Simulation summary

When a Ga atom (neighbours O at 1.81, 1.85 and 1.89 Å; H at 1.60 Å; nearest metal Ga at 3.18 Å; 1.6 Å from the defect) at an O vacancy holding two H (charge +2; as one H on metal and a hydroxyl; the missing O was bonded to 1 In, 1 Ga and 1 Zn; nearest metals Ga at 1.8 Å, In at 2.4 Å, Zn at 2.5 Å, Zn at 3.0 Å and Ga at 3.6 Å) in amorphous InGaZnO4 (a-InGaZnO4) is calculated with r2SCAN (remark: not checked against measurements; a learned potential made the glass; without the cell's charged background, about 0.2 eV higher per unit of positive charge; with the core hole its sign may differ), the initial-state ΔBE(Ga 1s) vs. the Ga mean in the defect-free film is 0.53 eV and the initial-state chemical shift of the Ga 1s XPS binding energy from the same atom's defect-free value is 0.44 eV.